Calculated properties

* Si–N bond cleavage in SiF3-NHCH3 (a cluster model of SiCN) by HF together with H3O⁺ in aqueous solution, reactants plus 3 explicit H2O, preformed etchant complex conc. 1 M, associative mechanism: ωB97M-V/C-PCM//B3LYP-D4 (remark: this method missed its lab check; no saddle was found, so a constrained structure stands in for it) Gibbs energy of the second transition state relative to the separated reactants (Si-F forms and H transfer, 25 °C) -29.9 kJ/mol